DFT results

| Formula | Symmetry | Case | Method | Theoretical E<sub>g</sub> [eV] |
|---|---|---|---|---|
| (11-20) trigonal NiFe<sub>2</sub>Mn surface | P3m1 | 6.1 Å film | DFT-HSE06 | 0.00 |
| tetragonal ordered In<sub>0.2</sub>Al<sub>0.8</sub>Sb | I-4 | - | HISS+SOC | 1.69 |